DFT results

When neutral Cu_i in Cs2SrMgBi2 [P-4m2] (24-atom supercell) is calculated with DFT-r2SCAN, the displacement d_max of the most displaced host atom is 0.576 Å.

When neutral Co_Al (next to 6 Al, 4 Co, 2 Ni and 2 Rh) in RhCo2Ni3Al6 [Amm2] (24-atom supercell) is calculated with DFT-r2SCAN, the mean outward relaxation of the nearest neighbours around the defect is -0.006 Å and the displacement d_max of the most displaced host atom is 0.048 Å.

We ran WC on NiZnAs [F-43m] and found that its DOS within ~0.4 eV of EF is 0.418 states/eV per atom.

We ran DFT-r2SCAN on Zr5AgIn4 [P4/mmm] and found that its DOS within ~0.2 eV of EF is 0.598 states/eV per atom.

When the (010) surface of Mg2CdTe3 [Cc] (20.5 Å thick layer) is calculated with r2SCAN+D3(BJ)-ATM, the surface energy γ is 0.4 J/m².

When Ni_Al (11-fold site) in ZrPdAl5 [P4/mmm] (1 out of 20) is calculated with MACE-MPA-0 (machine-learned potential), the ΔE_sub is -0.3 eV.

When Be_Fe in iron disilicide (FeSi2) [P4/mmm] (1 out of 8) is calculated with DFT-PBEsol, the DOS within ~0.4 eV of EF is 0.398 states/eV per atom.

When neutral V_La in LaScFe2O6 [R3] (40-atom host supercell, chemical potentials taken from the elemental phases) is calculated with DFT-PBEsol (remark: doubtful), the defect formation enthalpy ΔHf is 7.5 eV.